Simulation summary

Within PBEsol, PdTi2Si2 in P4/mbm is found to have a lowest Γ-point phonon frequency excluding acoustic modes (imaginary reported as negative) of 111.1 cm-1.
Within PBEsol, La2RhPd in P4/mmm is found to have a lowest Γ-point phonon frequency excluding acoustic modes (imaginary reported as negative) of 44.77 cm-1.
ScAgCs2Cl6 in Fm-3m was studied in r2SCAN, where its volume per atom equals 28.6 A^3/atom.
TaNi2As2 in P-3m1 (on the lattice of HfNi2As2) was studied in r2SCAN, where its c-axis resistivity–mean free path product equals 11.62 10⁻¹⁶ Ω m².
CaPbF6 in Fm-3m (at 8 GPa) was studied in HISS, where its calculated energy band gap equals 7.57 eV.
Within r²SCAN0, Sn4S2SeTe in P4mm (remark: doubtful) is found to have a calculated energy band gap of 0.77 eV.
Within PBEsol, Al8Rh3Ni in Pm-3m is found to have an enthalpy of formation of -0.59 eV per atom.
Within PBEsol+D3(BJ), ordered Cd0.5Hg0.5Se in P-4m2 (remark: doubtful: it includes the strain energy of another functional's geometry) is found to have an energy of mixing ΔE_mix (reference states: CdSe and HgSe, both in space group F-43m) of 4.155 meV/atom.
Within PBEsol, Cu2Ag2Ti3Zr in I4mm is found to have an electronic density of states near the Fermi level (within about 0.4 eV) of 0.614 states/eV per atom, a modulus of rigidity (Hill average) of 56.15 GPa, a VRH Young's modulus of 147.8 GPa, a highest phonon frequency at q = 0 for the cell used in the calculation of 284.8 cm-1, an energy of mixing ΔE_mix (reference states: Ti2AgCu and Zr2AgCu, both in space group P4mm) of 18.20 meV/atom and a Hill-averaged Poisson ratio of 0.316.
Sr2GaSi3 in Pmm2 was studied in HISS+SOC, where its volume per atom equals 23.0 A^3/atom.
Ru2SrGeAs in I4mm was studied in PBEsol, where its lowest Γ-point phonon frequency excluding acoustic modes (imaginary reported as negative) equals 121.0 cm-1, its phonon-limited in-plane resistivity ρ_ab at 300 K equals 26.80 μΩ·cm, its phonon-limited resistivity along the c axis at 300 K equals 15.33 μΩ·cm, its electron-phonon coupling parameter equals 0.264 and its mean free path l_e of conduction electrons at 300 K equals 8.379 nm.
Within PBEsol, AgAu2Al in Cm (remark: doubtful: it relaxed to a cell whose proportions differ from the given one's by over 8%) is found to have a volume per atom of 16.3 A^3/atom.
MgZnTe2 in R3m was studied in PBEsol, where its volume per atom equals 30.6 A^3/atom.
Ba4MgTe5 in R-3m was studied in PBEsol, where its Debye temperature derived from elastic moduli equals 171.9 K.
Within rSCAN, Ga2RhRu in P4/mmm is found to have an electronic density of states near the Fermi level (within about 0.2 eV) of 0.301 states/eV per atom and an average v_F of 7.084 10⁵ m/s.
CuNb4 in Fmmm was studied in PET-OMat-S (machine-learned potential), where its K_0 equals 163 GPa.
Cd3MgTe2S2 in Fmm2 was studied in HSE06, where its enthalpy of formation equals -0.80 eV per atom.
Ti2Mg2SrO7 in Imm2 (at p = 4 GPa) was studied in r2SCAN, where its lowest Γ-point phonon frequency excluding acoustic modes (imaginary reported as negative) equals -119.4 cm-1, its orientationally averaged electronic relative permittivity ε_r,∞ equals 4.678 and its n_∞ (orientational average) equals 2.163.
Within r2SCAN, AlInHgTe4 in I-4 is found to have an enthalpy of formation of -0.45 eV per atom.
Within rev-vdW-DF2, PtLa2Ba in R3m is found to have an electronic density of states near the Fermi level (within about 0.2 eV) of 1.417 states/eV per atom and an average v_F of 1.616 10⁵ m/s.
Within r2SCAN, IrCu2Al in I4/mmm is found to have a volume per atom of 12.8 A^3/atom.
KPS in P2_1/m was studied in PBEsol, where its lowest Γ-point phonon frequency excluding acoustic modes (imaginary reported as negative) equals -149.1 cm-1.
Within AM05+U, SnZnNa2Se2S2 in C2 is found to have a calculated energy band gap of 1.12 eV.
Pt2PdSrO6 in Cmmm was studied in LDA (VWN), where its electronic density of states near the Fermi level (within about 0.2 eV) equals 0.157 states/eV per atom.
Within LDA, ZnY2F8 in C2/m is found to have a calculated energy band gap of 6.18 eV.
Within LDA, GaAlZn2La2 in Cm is found to have an electronic density of states near the Fermi level (within about 0.4 eV) of 0.630 states/eV per atom and an energy of mixing ΔE_mix (reference states: LaZnAl and LaZnGa, both in space group Imm2) of 0.700 meV/atom.
SrZn2 in P4/nmm (on the lattice of SrAl2) was studied in PBEsol, where its electronic density of states near the Fermi level (within about 0.2 eV) equals 0.690 states/eV per atom, its polarization-averaged intraband plasma energy equals 4.478 eV, its intraband plasma energy for polarisation parallel to the basal plane equals 5.172 eV, its ħω_p,c equals 2.579 eV, its direction-averaged resistivity scaling figure of merit (ρ_0λ) equals 14.20 10⁻¹⁶ Ω m² and its bulk resistivity × MFP, basal plane equals 10.68 10⁻¹⁶ Ω m².
Ba2NbSnO6 in Fm-3m was studied in PBEsol (remark: without LO-TO splitting), where its highest Γ-point phonon frequency equals 719 cm-1.
SnAgPd2 in Fm-3m was studied in PBEsol, where its electronic density of states near the Fermi level (within about 0.2 eV) equals 0.381 states/eV per atom, its average v_F equals 9.418 10⁵ m/s, its modulus of rigidity (Hill average) equals 24.39 GPa, its VRH Young's modulus equals 69.54 GPa, its C11 equals 158.4 GPa and its C12 equals 154.4 GPa.
Within DD-r²SCANH, Ag2InBSe4 in I-4 is found to have a calculated energy band gap of 1.64 eV.
Within r2SCAN, Al2Au2STeSe2 in C2 is found to have an average of the 4 shortest interatomic distances from the Au site of 2.683 Å.
TaCuAuAgTe4 in P222 was studied in r²SCAN+SOC, where its electron effective mass m* equals 1.04 m0.